Computed values

formula & case & method & remark & log₁₀ of the Arrhenius prefactor for the surface reaction starting from the adsorbed state, in s⁻¹, at 250 °C & log10 of the rate constant from the adsorbed state in s⁻¹ at 250 °C \\
\hline
clean (110) surface of tungsten & reaction Hf(OtBu)4 → Hf(OtBu)3* + OtBu* (Hf(OtBu)4 = tetrakis(tert-butoxo)hafnium) at a full inhibitor layer of butanethiol (bound by BuSH → C4H9* + S* + ½ H2; 2.7 per nm²), less one molecule per cell,, cell footprint 1.48 nm², gas pressure set to 10 Pa & transition-state theory on r²SCAN+rVV10 & not checked against measurements; from a constrained structure, not a true saddle; the inhibitors move aside, over an unknown barrier; with estimated vibrations & 9.8 & 0.2 \\